First-principles data

crystal & space group & case & method & result & measured \\
\hline
epsilon-indium(II) selenide & P-6m2 & - & r²SCAN+D3(BJ)-ATM & compression modulus 26 GPa & InSe (γ, R3m): bulk modulus = 24 GPa (single crystal, single-crystal XRD) \\
BAlAs$_2$ & P-3m1 & - & LDA+SOC & computed band-gap energy 0.00 eV & - \\
Hg6Si2O7 & C2/m & -0.8% uniaxial strain along [100] & LDA & conduction-band effective mass 0.66 mₑ & - \\
hexagonal GST-124 & - & - & LDA & V/N 29.8 Å³/atom & - \\